Simulation summary

[r2SCAN] Pd3Pt2Zn2 (C2/m): interband imaginary permittivity ε″ at 0.5 eV = 98, interband imaginary permittivity ε″ at 0.75 eV = 62, interband imaginary permittivity ε″ at 1 eV = 44, interband imaginary permittivity ε″ at 1.25 eV = 38, interband imaginary permittivity ε″ at 1.5 eV = 30, interband imaginary permittivity ε″ at 2 eV = 21
[r2SCAN+rVV10] Sn4Se3S (P2/c): Fermi-level DOS projected onto Sn 5s orbitals (per eV per Sn atom) = 0.00, Fermi-level DOS projected onto Sn 5p orbitals (per eV per Sn atom) = 0.002, Fermi-level DOS projected onto Se 4p orbitals (per eV per Se atom) = 0.001, Fermi-level DOS projected onto S 3p orbitals (per eV per S atom) = 0.001
[HSE06] RbGdTe4 (P4/nbm): computed minimum direct band gap = 0.92 eV, computed energy gap including spin-orbit interaction = 0.71 eV
[r2SCAN] Co5Zn2SiB2 (P4/mbm): ⟨q_Bader⟩(Co) = -0.17 e, ⟨q_Bader⟩(Zn) = 0.55 e, ⟨q_Bader⟩(Si) = 0.38 e, ⟨q_Bader⟩(B) = -0.32 e
[r2SCAN] La4SbN2 (Cmcm): calculated density = 6.78 g/cm³
[r2SCAN] Y4Ta2Ge3C3 (C2/c): nearest-neighbour bond length d(Ta–C) = 2.14 Å, nearest-neighbour bond length d(Y–C) = 2.47 Å, shortest Ge–Ge bond length = 2.62 Å
[r2SCAN] half-Heusler NbCoGe: avg. Bader vol. (Nb) = 14.1 Å^3, avg. Bader vol. (Co) = 13.8 Å^3, avg. Bader vol. (Ge) = 17.6 Å^3
[r2SCAN] NbVGaC (P-6m2): magnitude of e²qQ/h at the V site = 0.879 MHz, maximum vanadium nuclear quadrupole resonance (NQR) frequency = 0.188 MHz, main component V_zz of the EFG tensor at C = 0.17 ×10²¹ V/m², C quadrupolar asymmetry parameter η_Q = 0.10
[r2SCAN] Sc2MnCuC (P4/mmm): interband imaginary permittivity ε″ at 0.5 eV = 51, interband imaginary permittivity ε″ at 0.75 eV = 29, interband imaginary permittivity ε″ at 1 eV = 17, interband imaginary permittivity ε″ at 1.25 eV = 16, interband imaginary permittivity ε″ at 1.5 eV = 19, interband imaginary permittivity ε″ at 2 eV = 11
[r2SCAN] Y2Cu3Au (Imm2): Fermi-level density of states g(E_F) in the presence of SOC = 0.50 per eV per atom
[r2SCAN+rVV10] Ag2HgIBr3 (Cm): n(Br 4p) per atom summed over filled states = 5.6, centre of gravity of the occupied Br 4p states with respect to the top of the valence band = -2.65 eV
[r2SCAN+U] BiCr(SeO3)3 (P212121): nearest-neighbour bond length d(Se–O) = 1.69 Å, nearest-neighbour bond length d(Cr–O) = 1.97 Å, nearest-neighbour bond length d(Bi–O) = 2.20 Å
[r2SCAN] La5Mn2B6 (R-3m): slope of ln(magnetic moment) vs. ln(volume) = 1.49, bulk modulus = 51.1 GPa
[r2SCAN shifted to the HSE06 gap] Li8Ta2O9 (P-1): static refractive index n(0) = 1.86, high-frequency relative permittivity = 3.45, n at 589 nm = 1.89, long-wavelength Δn = 0.022, birefringence (λ = 589 nm) = 0.025, Abbe number (ν_d) = 40
[r2SCAN shifted to the HSE06 gap] Ca3H5Br (Cmcm): direct-transition absorption onset at α = 1 × 10⁴ cm⁻¹ = 3.87 eV, computed onset–gap separation (E_onset − E_gap) = 0.76 eV, direct-transition absorption onset at α = 10 × 10⁴ cm⁻¹ = 4.21 eV, direct absorption coefficient at 589 nm = 0.00 per μm, ideal solar cell efficiency for a 0.5 μm thick absorber with direct absorption only = 0.2 %
[r2SCAN] RbBiGeO4 (P21/m): V/N = 18.9 Å3/atom